Compound & System & Functional & Remark & Thermodynamically stable charge state for EF at the Al₀.₂₅Ga₀.₇₅N valence band maximum [e] & q(EF = E_CBM), Al₀.₂₅Ga₀.₇₅N [e] \\
\hline
a Ga dangling bond (backed by three N) with Ge in place of the Ga near the interface of Si3N4 on the polar faces of Al0.25Ga0.75N & 0.6 Å into the Al0.25Ga0.75N from interface 1, the metal face, (0001), of Al0.25Ga0.75N against Si3N4 & HSE06 & one site in one model; shallow levels aren't counted & 2 & 0.00 \\
V_N–F complex near the Al₂O₃/Al₀.₂₅Ga₀.₇₅N(0001) interface & 4.0 Å deep in Al₀.₂₅Ga₀.₇₅N, interface 1, Ga-face (0001) Al₀.₂₅Ga₀.₇₅N/Al₂O₃ & HISS & one site in one model; shallow levels aren't counted & 2 & 0.00 \\